La-Pd-Sn compound La3Pd2Sn4 (C2/m), (010) face, 7.0 Å film / vdW-DF-cx / density of states N(E) averaged over approximately E_F ± 0.2 eV 0.966 states/eV per atom
titanium tin platinum sulfide (TiSn2PtS8) (P2/m), neutral V_S defect (next to 1 Pt and 2 Sn), 24-atom cell / r2SCAN / density of states N(E) averaged over approximately E_F ± 0.4 eV 0.183 states/eV per atom
lithium magnesium indium oxide (LiMgInO3) (Imm2), (010) face, 4.3 Å film / HSE06 / average nearest-neighbor distance ⟨d_NN⟩ 2.125 Å / geometric slab thickness excluding atomic radii 2.398 Å / min. internuclear distance 2.077 Å
RhGaO4 (I41md), (100) surface, 9.5 Å film / HISS / calculated E_gap 0.00 eV
Co4Pt5Cu (P4/mmm) / r2SCAN+rVV10 (remark: doubtful: it includes the strain energy of another functional's geometry) / formation energy per atom -0.15 eV atom⁻¹
Ag-Al compound Ag4Al3 (Immm), (100) face, 7.6 Å film / PBEsol+D3(BJ) / electron work function 4.31 eV
AlF3 (Pm-3m) / GW (G₀W₀@r2SCAN) / calculated width of the largest electronic gap close to E_F 12.55 eV / calculated energy of the lowest unoccupied state relative to the highest occupied state 12.55 eV [measured: AlF3 (R-3c): band gap 11.0 eV (approximate value)]
AgCa2TeO6 (P1), neutral Ag_i defect, 30-atom cell / HSE06 / density of states N(E) averaged over approximately E_F ± 0.4 eV 0.164 states/eV per atom